Formula; Symmetry; Method; Result
Fe15O16; C2/m; r²SCAN+U shifted to the HSE06 gap; "computed absorption edge offset above Eg 0.57 eV; direct-transition absorption onset at α = 10 × 10⁴ cm⁻¹ 2.85 eV; direct contribution to the absorption coefficient at 589 nm 0.00 per μm; η_max of an ideal 0.5 μm thick solar cell (direct transitions only) 9.0 %"
Ag2CuAlO4; P2/m, no. 10; r²SCAN+U; "average net Bader charge per Ag atom 0.54 e; average net Bader charge per Cu atom 1.40 e; average net Bader charge per Al atom 2.58 e; average net Bader charge per O atom -1.27 e"
Rb3AcF7; Cm, no. 8; DFT-r2SCAN; "spontaneous magnetization 0.046 T; spin polarization at the Fermi level -100 %"
manganese iron cyclotetraphosphate; C2/c, no. 15; DFT-HSE06; computed smallest direct gap 4.44 eV
La2Cu2Ge; C2/m, no. 12; DFT-r2SCAN; elastic tensor component C46 -1.7 GPa
Mn2O(PO4); C2/c, no. 15; r²SCAN+U; "elastic tensor component C44 73.2 GPa; elastic tensor component C55 75.7 GPa; elastic tensor component C66 72.5 GPa; elastic tensor component C15 -18.6 GPa; elastic tensor component C25 -0.4 GPa; elastic tensor component C35 -25.0 GPa"
Mn2VCl6; C2/m, no. 12; r²SCAN+U+rVV10 shifted to the HSE06 gap; "direct-transition absorption onset at α = 1 × 10⁴ cm⁻¹ 4.02 eV; computed absorption edge offset above Eg 0.41 eV; direct-transition absorption onset at α = 10 × 10⁴ cm⁻¹ 6.48 eV; direct contribution to the absorption coefficient at 589 nm 0.00 per μm; η_max of an ideal 0.5 μm thick solar cell (direct transitions only) 0.1 %"
Cs2Au2Tl; C2/c, no. 15; DFT-r2SCAN; resistivity × MFP, worst axis 86.4 ×10⁻¹⁶ Ω m²